Simulation summary

compound & symmetry & functional & bulk modulus [GPa] \\
\hline
Nb2Ir3Ru3 & P-3m1 & DFT (PBEsol) & 318 \\